First-principles data

Within GGA-PBEsol, Al3BN4 (space group Cm) is found to have a mean interatomic distance between boron and its 4 nearest neighbouring atoms of 1.690 Å and a mean interatomic distance between aluminum and its 4 nearest neighbouring atoms of 1.870 Å.